Calculations on La2BiO2 (I4/mmm, no. 139) (+0.8% biaxial strain in the (001) plane) with r2SCAN yield a density of states within about 0.2 eV of the Fermi level of 0.157 states/eV per atom, an energy relative to the unstrained cell of 1.337 meV/atom and a mean in-plane stress, positive in tension of 1.091 GPa.

With PBEsol, we obtain for Hf3TiP4 (P3m1) a density of states within about 0.2 eV of the Fermi level of 0.274 states/eV per atom, a shear modulus (Hill average) of 90.65 GPa, a Young's modulus (Hill average) of 227.0 GPa, an elastic constant C11 of 229.5 GPa, an elastic constant C12 of 102.7 GPa and an elastic constant C13 of 111.3 GPa.

With r²SCAN+SOC, we obtain for Ca2PbSb2 (Immm, no. 71) a density of states within about 0.2 eV of the Fermi level of 0.343 states/eV per atom.

With GW (G0W0@PBEsol), we obtain for hexagonal close-packed aluminum (-1.6% uniaxial strain along [0001]) (remark: doubtful: the k-mesh, or the interpolation on it, may be too coarse) a density of states within about 0.2 eV of the Fermi level of 0.402 states/eV per atom.

With PBEsol, we obtain for CaLa2In (P4/mmm, no. 123) a density of states within about 0.2 eV of the Fermi level of 1.422 states/eV per atom, a mean Fermi velocity of 2.516 10⁵ m/s, a Drude plasma energy (mean over directions) of 2.964 eV, a Drude plasma energy (in the basal plane) of 3.307 eV, a Drude plasma energy (along c) of 2.115 eV and a resistivity times mean free path, ρλ (mean over directions) of 16.50 10⁻¹⁶ Ω m².

Calculations on AuSn2 (R-3m, no. 166) (+1.5% shear strain between [11-20] and [0001]) with PBEsol yield a density of states within about 0.2 eV of the Fermi level of 0.503 states/eV per atom, a mean Fermi velocity of 9.483 10⁵ m/s, an energy relative to the unstrained cell of 0.255 meV/atom and a shear stress of 0.176 GPa.

Calculations on BaCdGa (P63/mmc, no. 194) (on the lattice of BaCdSn) with mBEEF yield a density of states within about 0.2 eV of the Fermi level of 1.141 states/eV per atom.

Calculations on manganese metal (Mn) (R-3m, no. 166) with rev-vdW-DF2 yield a density of states within about 0.2 eV of the Fermi level of 1.442 states/eV per atom and a mean Fermi velocity of 2.899 10⁵ m/s.

Calculations on MgRuCoSi (F-43m, no. 216) with AM05 yield a density of states within about 0.2 eV of the Fermi level of 0.575 states/eV per atom and a mean Fermi velocity of 4.362 10⁵ m/s.

With r2SCAN, we obtain for TaRhNi2 (P4/mmm, no. 123) a density of states within about 0.2 eV of the Fermi level of 0.284 states/eV per atom, a mean Fermi velocity of 2.897 10⁵ m/s, a shear modulus (Hill average) of 122.3 GPa, a Young's modulus (Hill average) of 316.1 GPa, an elastic constant C11 of 382.3 GPa and an elastic constant C12 of 215.8 GPa.

Calculations on ZrTiSn (P4/nmm, no. 129) with vdW-DF3-opt2 yield a density of states within about 0.2 eV of the Fermi level of 0.979 states/eV per atom.

With LAK, we obtain for As3GaN4 (P3m1, no. 156) a density of states within about 0.2 eV of the Fermi level of 0.129 states/eV per atom.

With LDA, we obtain for Sn4PbGeSi2 (Cm, no. 8) a density of states within about 0.2 eV of the Fermi level of 0.075 states/eV per atom.

Calculations on hafnium digermanide (HfGe2) (Cmcm, no. 63) (-1.5% biaxial strain in the (010) plane) with PBEsol yield a density of states within about 0.2 eV of the Fermi level of 0.273 states/eV per atom, an energy relative to the unstrained cell of 5.875 meV/atom and a mean in-plane stress, positive in tension of -3.812 GPa.

Calculations on La3YO (Pm-3m, no. 221) (at 1.5 GPa) with PBEsol yield a density of states within about 0.2 eV of the Fermi level of 0.828 states/eV per atom.

With OFR2, we obtain for LaTiPt2Zn (I-4m2, no. 119) a density of states within about 0.2 eV of the Fermi level of 1.051 states/eV per atom.

With PBEsol, we obtain for PdAuAgIn (I-4m2) (-1.2% biaxial strain in the (100) plane) a density of states within about 0.2 eV of the Fermi level of 0.378 states/eV per atom, a mean Fermi velocity of 9.175 10⁵ m/s, an energy relative to the unstrained cell of 1.140 meV/atom and a mean in-plane stress, positive in tension of -1.179 GPa.

Calculations on Ti3S2Te4 (P3m1, no. 156) (at 6 GPa) with HISS yield a density of states within about 0.2 eV of the Fermi level of 0.240 states/eV per atom.

With WC, we obtain for Zr2Cu2GeSiSb2 (P-4m2, no. 115) a density of states within about 0.2 eV of the Fermi level of 0.227 states/eV per atom.

With vdW-DF-cx, we obtain for Cu5Ag (P-6m2) (remark: doubtful) a density of states within about 0.2 eV of the Fermi level of 0.316 states/eV per atom.

Calculations on MgZrPdZn (F-43m, no. 216) with OFR2 yield a density of states within about 0.2 eV of the Fermi level of 0.495 states/eV per atom and a mean Fermi velocity of 4.007 10⁵ m/s.

With HSE06, we obtain for TaNb3AsBi3 (Pmm2, no. 25) (+1.2% uniaxial strain along [010]) a density of states within about 0.2 eV of the Fermi level of 0.203 states/eV per atom, an energy relative to the unstrained cell of 1.038 meV/atom and a uniaxial stress, positive in tension of 1.374 GPa.

Calculations on W3Fe5 (P4/mmm) with r2SCAN yield a density of states within about 0.2 eV of the Fermi level of 0.516 states/eV per atom, a spin polarisation near the Fermi level of 15.07 % and a largest spin moment on one atom of 2.471 μB.

With SCAN, we obtain for ScNb2Mn3 (P4/mmm) (at 4 GPa) (remark: doubtful: the cells may be in different spin or electronic states, so their differences needn't come from the stated change) a density of states within about 0.2 eV of the Fermi level of 0.988 states/eV per atom, a spin polarisation near the Fermi level of -39.96 % and a largest spin moment on one atom of 3.166 μB.

With BLYP, we obtain for Sc3Ni2Hg (P4/mmm) a density of states within about 0.2 eV of the Fermi level of 0.745 states/eV per atom.

Calculations on TaNi5 (F-43m, no. 216) (-2.4% uniaxial strain along [111]) with optB88-vdW yield a density of states within about 0.2 eV of the Fermi level of 0.722 states/eV per atom.

With r2SCAN, we obtain for Hf2TiNbN4 (P3m1, no. 156) a density of states within about 0.2 eV of the Fermi level of 0.375 states/eV per atom.

Calculations on MoRu7 (P-6m2, no. 187) with WC yield a density of states within about 0.2 eV of the Fermi level of 0.881 states/eV per atom.

With rMS-RPBEl, we obtain for V2Ru (I4/mmm, no. 139) a density of states within about 0.2 eV of the Fermi level of 0.710 states/eV per atom and a mean Fermi velocity of 4.203 10⁵ m/s.

With LDA, we obtain for MgAg6Al (P-6m2) a density of states within about 0.2 eV of the Fermi level of 0.332 states/eV per atom.

With PBEsol, we obtain for CaZrIr2 (P4/mmm, no. 123) (-4.5% biaxial strain in the (001) plane) (remark: doubtful) a density of states within about 0.2 eV of the Fermi level of 0.364 states/eV per atom and a mean Fermi velocity of 7.240 10⁵ m/s.

Calculations on OsOI2 (Immm, no. 71) with HSE06+D3(BJ) yield a density of states within about 0.2 eV of the Fermi level of 0.234 states/eV per atom and a mean Fermi velocity of 8.175 10⁵ m/s.